Calculated properties

[PBEsol ΔSCF on r2SCAN+rVV10 geometries] bare RuAl(110), surface Ru atom (bonded to 6 Al and 4 Ru, and to O of the adsorbate; 0.1 Å above the adsorbate-free surface's top heavy atom) beside intact adsorbed N2O, coverage 1.00 per nm² (remark: its lab check passed, but had no case like this; at best metastable, as a reacted form is lower): core-level Ru 3d5/2 binding-energy shift (relative to the substrate's own line) = 0.35 eV